At the DFT (r2SCAN) level, La on Hf's site next to Sc on Hf's site in HfO2 (space group Pca21) (remark: the host may rearrange around La_Hf–Sc_Hf(0)) shows a metastable (0/−) charge transition level above the VBM of 0.49 eV.